DFT results

HSE06 hybrid DFT gives a Mg–Li defect pair ($\mathrm{Mg_{Hf}}$–$\mathrm{Li_{i}}$) in monoclinic hafnia (remark: the host may rearrange around Mg_Hf–Li_i(+1)) a metastable (+1/0) defect level above the top of the valence band of 1.31 eV and a metastable (+1/0) defect level below the bottom of the conduction band of 4.38 eV.